{"compound": "La₃Pt₄", "space_group": "R3̄", "method": "r²SCAN", "near-Fermi-level density of states (DOS, window half-width ≈ 0.4 eV) [states/eV per atom]": 0.481}
{"compound": "La₂Pt₃Sn", "space_group": "P6₃/mmc", "system": "point defect V_Pt× (next to 3 Pt), 36-site supercell", "method": "HSE", "near-Fermi-level density of states (DOS, window half-width ≈ 0.4 eV) [states/eV per atom]": 0.505}
{"compound": "V₂GaC", "space_group": "P6₃/mmc", "system": "point defect Ta_V, dopant: Ta, 6.25%", "method": "HSE", "near-Fermi-level density of states (DOS, window half-width ≈ 0.4 eV) [states/eV per atom]": 0.400}
{"compound": "CaLa₃In₁₂", "space_group": "P4/mmm", "system": "point defect Laᵢ×, 32-site supercell", "method": "r²SCAN", "remark": "doubtful: a label or description may not fit the structure that was computed", "near-Fermi-level density of states (DOS, window half-width ≈ 0.4 eV) [states/eV per atom]": 0.474}
{"compound": "Rh9Co2Zn", "space_group": "P4/mmm", "system": "neutral Co vacancy, 48-atom cell", "method": "r2SCAN+rVV10", "near-Fermi-level density of states (DOS, window half-width ≈ 0.4 eV) [states/eV per atom]": 1.060, "degree of spin polarisation around EF [%]": -23.61, "M_tot per cell [μ_B]": 29.05, "maximum atom-resolved spin moment [μ_B]": 2.278}
{"compound": "CeCoSi₂", "space_group": "Cmcm", "system": "point defect Al_Si (3-fold site), 1 out of 16", "method": "r2SCAN+SOC", "near-Fermi-level density of states (DOS, window half-width ≈ 0.4 eV) [states/eV per atom]": 1.267}
{"compound": "iron", "space_group": "I4/mmm", "system": "point defect In_Fe, 1 out of 36", "method": "GGA-PBEsol", "remark": "doubtful: the cells may be in different spin or electronic states, so their differences needn't come from the stated change", "near-Fermi-level density of states (DOS, window half-width ≈ 0.4 eV) [states/eV per atom]": 1.380, "M_tot per cell [μ_B]": 13.93, "maximum atom-resolved spin moment [μ_B]": 1.588}
{"compound": "Mg₈AuAl₂", "space_group": "Immm", "method": "r2SCAN-L", "near-Fermi-level density of states (DOS, window half-width ≈ 0.4 eV) [states/eV per atom]": 0.347}
{"compound": "Ti2IrGe2", "space_group": "P4/mnc", "method": "GGA-PBEsol", "near-Fermi-level density of states (DOS, window half-width ≈ 0.4 eV) [states/eV per atom]": 0.650}
{"compound": "Sr₂Pt₃InGe₄", "space_group": "P4̄m2", "method": "SCAN+rVV10", "near-Fermi-level density of states (DOS, window half-width ≈ 0.4 eV) [states/eV per atom]": 0.400}
{"compound": "rhombohedral LaCuO₃", "system": "point defect Te_Cu, 1 out of 8", "method": "GGA-PBEsol", "near-Fermi-level density of states (DOS, window half-width ≈ 0.4 eV) [states/eV per atom]": 0.272}
{"compound": "Ba₂Mg₃AlGe₄", "space_group": "P4̄m2", "system": "point defect V_Ba×, 30-site supercell", "method": "r²SCAN", "near-Fermi-level density of states (DOS, window half-width ≈ 0.4 eV) [states/eV per atom]": 0.190}